When an O atom (neighbours Ga at 1.89 Å (which has 4 O), Zn at 1.97 Å (4 O), Ga at 2.01 Å (5 O), In at 2.23 Å (5 O); 3.13 Å from the defect) at an O vacancy (charge +2; the missing O was bonded to 2 In and 1 Zn; nearest metals In at 2.2 Å, In at 2.5 Å, Zn at 2.7 Å, Ga at 3.4 Å and Ga at 3.5 Å) in a-In–Ga–Zn–O with cation ratio In:Ga:Zn = 1:3:2 is calculated with r²SCAN with a full core hole (remark: such values missed their lab check; a learned potential made the glass; includes a lasting rearrangement of the glass), the oxygen K-edge absorption threshold shift ΔE relative to the same atom in the absence of the defect is -0.33 eV and the shift of the intensity-weighted mean energy of the O K-edge absorption vs. the same atom with the defect absent is -0.35 eV.
We ran r²SCAN with half a core hole on an O atom (neighbours In at 2.03 Å (which has 5 O), In at 2.09 Å (6 O), In at 2.16 Å (4 O); 3.35 Å from the defect) at an O vacancy (charge 0; the missing O was bonded to 3 In and 1 Ga; nearest metals In at 1.7 Å, Ga at 1.8 Å, In at 2.4 Å, In at 2.6 Å and Zn at 3.3 Å) in low-density a-InGaZnO₄ (ρ = 5.53 g/cm³) (remark: such values missed their lab check; a learned potential made the glass) and found that its oxygen K-edge absorption threshold shift ΔE relative to the same atom in the absence of the defect is -0.27 eV and its shift of the intensity-weighted mean energy of the O K-edge absorption vs. the same atom with the defect absent is 0.07 eV.
We ran LAK with a full core hole on r²SCAN geometries on an O atom (neighbours In at 2.05 Å (which has 4 O), Zn at 2.12 Å (4 O), Zn at 2.14 Å (5 O), Zn at 2.19 Å (5 O); 2.74 Å from the defect) at an O vacancy (charge 0; the missing O was bonded to 1 In and 3 Zn; nearest metals In at 1.7 Å, Zn at 1.8 Å, Zn at 1.9 Å, Zn at 2.3 Å and Zn at 3.4 Å) in amorphous In-Zn mixed oxide with a molar In-to-Zn ratio of 1:3 (remark: such values missed their lab check; a learned potential made the glass) and found that its oxygen K-edge absorption threshold shift ΔE relative to the same atom in the absence of the defect is -0.46 eV and its shift of the intensity-weighted mean energy of the O K-edge absorption vs. the same atom with the defect absent is -0.18 eV.
When an O atom (neighbours Zn at 1.93 Å (which has 4 O), Zn at 1.98 Å (4 O), Zn at 2.00 Å (4 O), In at 2.11 Å (5 O); 2.29 Å from the defect) at an O vacancy (charge +2; the missing O was bonded to 1 Ga and 3 Zn; nearest metals Ga at 1.8 Å, Zn at 2.0 Å, Zn at 2.2 Å, Zn at 2.7 Å and In at 3.6 Å) in a-In–Ga–Zn–O with cation ratio In:Ga:Zn = 2:1:2 is calculated with r²SCAN with a full core hole (remark: such values missed their lab check; a learned potential made the glass), the oxygen K-edge absorption threshold shift ΔE relative to the same atom in the absence of the defect is 0.14 eV and the shift of the intensity-weighted mean energy of the O K-edge absorption vs. the same atom with the defect absent is -0.24 eV.
When an O atom (neighbours In at 2.10 Å (which has 5 O), In at 2.21 Å (6 O), In at 2.21 Å (6 O); 2.48 Å from the defect) at an O vacancy (charge +2; the missing O was bonded to 3 In; nearest metals In at 2.5 Å, In at 2.7 Å, In at 2.8 Å, In at 2.9 Å and In at 3.6 Å) in a-In₂O₃ is calculated with r²SCAN with half a core hole (remark: such values missed their lab check; a learned potential made the glass), the oxygen K-edge absorption threshold shift ΔE relative to the same atom in the absence of the defect is -0.51 eV and the shift of the intensity-weighted mean energy of the O K-edge absorption vs. the same atom with the defect absent is -0.30 eV.
When an O atom (of a hydroxyl; neighbours Zn at 2.01 Å (which has 4 O), In at 2.17 Å (5 O), In at 2.30 Å (6 O); H at 1.002 Å; 1.0 Å from the defect) at interstitial H (charge +1; as a hydroxyl; nearest metals Zn at 2.2 Å, Ga at 2.5 Å, In at 2.7 Å, In at 2.7 Å and In at 2.7 Å) in amorphous In-Ga-Zn oxide (In:Ga:Zn = 5:1:3) is calculated with LAK with a full core hole on r²SCAN geometries (remark: such values missed their lab check; a learned potential made the glass; the structure isn't a minimum in HSE06), the oxygen K-edge absorption threshold shift ΔE relative to the same atom in the absence of the defect is 2.25 eV and the shift of the intensity-weighted mean energy of the O K-edge absorption vs. the same atom with the defect absent is 0.88 eV.
We ran r²SCAN with half a core hole on an O atom (neighbours Ga at 1.85 Å (which has 4 O), Zn at 2.03 Å (4 O), In at 2.12 Å (5 O); 3.22 Å from the defect) at an O vacancy (charge 0; the missing O was bonded to 3 In; nearest metals In at 1.3 Å, In at 2.2 Å, In at 3.0 Å, Zn at 3.3 Å and In at 3.3 Å) in amorphous In-Ga-Zn oxide (In:Ga:Zn = 5:1:6) (remark: such values missed their lab check; a learned potential made the glass; includes a lasting rearrangement of the glass) and found that its oxygen K-edge absorption threshold shift ΔE relative to the same atom in the absence of the defect is -0.45 eV and its shift of the intensity-weighted mean energy of the O K-edge absorption vs. the same atom with the defect absent is 0.29 eV.
When an O atom (neighbours Ga at 1.83 Å (which has 4 O), In at 2.05 Å (5 O), In at 2.19 Å (6 O); 2.9 Å from the defect) at an O vacancy (charge 0; the missing O was bonded to 3 In; nearest metals In at 1.7 Å, In at 1.9 Å, In at 2.6 Å, Ga at 3.4 Å and Ga at 3.5 Å) in amorphous In-Ga mixed oxide with a molar In-to-Ga ratio of 1:1 is calculated with LAK with a full core hole on r²SCAN geometries (remark: such values missed their lab check; a learned potential made the glass), the oxygen K-edge absorption threshold shift ΔE relative to the same atom in the absence of the defect is -0.64 eV and the shift of the intensity-weighted mean energy of the O K-edge absorption vs. the same atom with the defect absent is -0.01 eV.
When an O atom (neighbours Zn at 1.99 Å (which has 4 O), Zn at 2.07 Å (5 O), In at 2.13 Å (4 O), In at 2.16 Å (4 O); 2.43 Å from the defect) at an O vacancy (charge 0; the missing O was bonded to 4 In; nearest metals In at 2.0 Å, In at 2.0 Å, In at 2.5 Å, In at 3.0 Å and Zn at 3.4 Å) in a-In–Ga–Zn–O with cation ratio In:Ga:Zn = 10:1:1 is calculated with r²SCAN with half a core hole (remark: such values missed their lab check; a learned potential made the glass; it may ionize in a larger cell), the oxygen K-edge absorption threshold shift ΔE relative to the same atom in the absence of the defect is -0.31 eV and the shift of the intensity-weighted mean energy of the O K-edge absorption vs. the same atom with the defect absent is -0.69 eV.
We ran r²SCAN with half a core hole on an O atom (neighbours Zn at 1.91 Å (which has 3 O), Zn at 1.96 Å (4 O), Zn at 1.98 Å (4 O), Zn at 2.02 Å (4 O); 2.9 Å from the defect) at an O vacancy (charge +2; the missing O was bonded to 1 In, 1 Ga and 1 Zn; nearest metals In at 2.2 Å, Zn at 2.3 Å, Ga at 2.8 Å, Zn at 3.1 Å and Zn at 3.4 Å) in amorphous In-Ga-Zn oxide (In:Ga:Zn = 1:1:4) (remark: such values missed their lab check; a learned potential made the glass) and found that its oxygen K-edge absorption threshold shift ΔE relative to the same atom in the absence of the defect is -0.08 eV and its shift of the intensity-weighted mean energy of the O K-edge absorption vs. the same atom with the defect absent is -0.11 eV.
We ran LAK with a full core hole on r²SCAN geometries on an O atom (neighbours Ga at 1.83 Å (which has 4 O), Zn at 1.94 Å (4 O), In at 2.10 Å (5 O); 3.05 Å from the defect) at an O vacancy (charge +2; the missing O was bonded to 1 In, 2 Ga and 1 Zn; nearest metals Ga at 2.1 Å, Ga at 2.2 Å, In at 2.7 Å, Ga at 3.0 Å and Zn at 3.1 Å) in a-In–Ga–Zn–O with cation ratio In:Ga:Zn = 2:1:1 (remark: such values missed their lab check; a learned potential made the glass; includes a lasting rearrangement of the glass) and found that its oxygen K-edge absorption threshold shift ΔE relative to the same atom in the absence of the defect is -0.02 eV and its shift of the intensity-weighted mean energy of the O K-edge absorption vs. the same atom with the defect absent is 0.03 eV.
When an O atom (neighbours Ga at 1.85 Å (which has 4 O), Zn at 1.95 Å (4 O), In at 2.09 Å (4 O); 3.35 Å from the defect) at an O vacancy (charge 0; the missing O was bonded to 1 In, 2 Ga and 1 Zn; nearest metals Ga at 1.6 Å, In at 1.6 Å, Zn at 1.9 Å, Ga at 3.2 Å and Ga at 3.2 Å) in a-In–Ga–Zn–O with cation ratio In:Ga:Zn = 1:2:1 is calculated with r²SCAN with a full core hole (remark: such values missed their lab check; a learned potential made the glass; includes a lasting rearrangement of the glass), the oxygen K-edge absorption threshold shift ΔE relative to the same atom in the absence of the defect is -0.15 eV and the shift of the intensity-weighted mean energy of the O K-edge absorption vs. the same atom with the defect absent is 0.16 eV.
When an O atom (of a hydroxyl; neighbours Zn at 2.14 Å (which has 5 O), In at 2.15 Å (6 O), In at 2.57 Å (6 O); H at 0.979 Å; 0.98 Å from the defect) at interstitial H (charge +1; as a hydroxyl; nearest metals Zn at 2.4 Å, In at 2.5 Å, In at 2.7 Å, Ga at 3.0 Å and In at 3.0 Å) in a-In–Ga–Zn–O with cation ratio In:Ga:Zn = 3:1:2 is calculated with LAK with a full core hole on r²SCAN geometries (remark: such values missed their lab check; a learned potential made the glass), the oxygen K-edge absorption threshold shift ΔE relative to the same atom in the absence of the defect is 1.92 eV and the shift of the intensity-weighted mean energy of the O K-edge absorption vs. the same atom with the defect absent is 0.92 eV.
When an O atom (of a hydroxyl; neighbours Ga at 1.92 Å (which has 4 O), Ga at 1.93 Å (5 O); H at 0.968 Å; 0.97 Å from the defect) at interstitial H (charge +1; as a hydroxyl; nearest metals Ga at 2.5 Å, Ga at 2.6 Å, Ga at 2.9 Å, Ga at 3.0 Å and Ga at 3.3 Å) in a-Ga₂O₃ is calculated with LAK with a full core hole on r²SCAN geometries (remark: such values missed their lab check; a learned potential made the glass), the oxygen K-edge absorption threshold shift ΔE relative to the same atom in the absence of the defect is 1.84 eV and the shift of the intensity-weighted mean energy of the O K-edge absorption vs. the same atom with the defect absent is 0.77 eV.
When an O atom (of a hydroxyl; neighbours Zn at 1.89 Å (which has 4 O), Zn at 1.93 Å (4 O); H at 0.977 Å; 0.98 Å from the defect) at interstitial H (charge +1; as a hydroxyl; nearest metals Zn at 2.4 Å, Zn at 2.5 Å, Zn at 2.6 Å, In at 2.8 Å and In at 3.6 Å) in amorphous In-Ga-Zn oxide (In:Ga:Zn = 4:2:3) is calculated with LAK with a full core hole on r²SCAN geometries (remark: such values missed their lab check; a learned potential made the glass; includes a lasting rearrangement of the glass), the oxygen K-edge absorption threshold shift ΔE relative to the same atom in the absence of the defect is 2.09 eV and the shift of the intensity-weighted mean energy of the O K-edge absorption vs. the same atom with the defect absent is 1.03 eV.
When an O atom (neighbours Ga at 1.88 Å (which has 4 O), Ga at 1.91 Å (4 O), In at 2.19 Å (5 O), In at 2.55 Å (6 O); 2.25 Å from the defect) at an O vacancy (charge +2; the missing O was bonded to 4 In and 1 Ga; nearest metals Ga at 2.2 Å, In at 2.2 Å, In at 2.4 Å, In at 2.5 Å and In at 2.6 Å) in amorphous In-Ga mixed oxide with a molar In-to-Ga ratio of 3:1 is calculated with r²SCAN with half a core hole (remark: such values missed their lab check; a learned potential made the glass; includes a lasting rearrangement of the glass), the oxygen K-edge absorption threshold shift ΔE relative to the same atom in the absence of the defect is 0.20 eV and the shift of the intensity-weighted mean energy of the O K-edge absorption vs. the same atom with the defect absent is -0.23 eV.
When an O atom (neighbours Ga at 1.86 Å (which has 4 O), Zn at 1.95 Å (4 O), Zn at 2.00 Å (3 O), Zn at 2.24 Å (4 O); 2.69 Å from the defect) at an O vacancy (charge 0; the missing O was bonded to 4 Zn; nearest metals Zn at 1.6 Å, Zn at 1.7 Å, Zn at 1.8 Å, Zn at 1.9 Å and Zn at 2.7 Å) in a-In–Ga–Zn–O with cation ratio In:Ga:Zn = 1:3:6 is calculated with r²SCAN with a full core hole (remark: such values missed their lab check; a learned potential made the glass), the oxygen K-edge absorption threshold shift ΔE relative to the same atom in the absence of the defect is -0.40 eV and the shift of the intensity-weighted mean energy of the O K-edge absorption vs. the same atom with the defect absent is 0.01 eV.
We ran r²SCAN with half a core hole on an O atom (of a hydroxyl; neighbours Zn at 2.03 Å (which has 4 O), Zn at 2.07 Å (4 O), In at 2.27 Å (6 O); H at 0.988 Å; 0.99 Å from the defect) at interstitial H (charge +1; as a hydroxyl; nearest metals Zn at 2.2 Å, Zn at 2.5 Å, Zn at 2.5 Å, In at 2.7 Å and Zn at 3.1 Å) in a-In–Ga–Zn–O with cation ratio In:Ga:Zn = 1:1:2 (remark: such values missed their lab check; a learned potential made the glass) and found that its oxygen K-edge absorption threshold shift ΔE relative to the same atom in the absence of the defect is 2.31 eV and its shift of the intensity-weighted mean energy of the O K-edge absorption vs. the same atom with the defect absent is 1.51 eV.
When an O atom (neighbours In at 2.08 Å (which has 6 O), In at 2.17 Å (5 O), In at 2.18 Å (4 O); 2.82 Å from the defect) at an O vacancy (charge 0; the missing O was bonded to 3 In; nearest metals In at 1.9 Å, In at 1.9 Å, In at 2.0 Å, Ga at 3.5 Å and In at 3.8 Å) in a-In–Ga–Zn–O with cation ratio In:Ga:Zn = 3:1:1 is calculated with LAK with a full core hole on r²SCAN geometries (remark: such values missed their lab check; a learned potential made the glass), the oxygen K-edge absorption threshold shift ΔE relative to the same atom in the absence of the defect is -0.59 eV and the shift of the intensity-weighted mean energy of the O K-edge absorption vs. the same atom with the defect absent is -0.05 eV.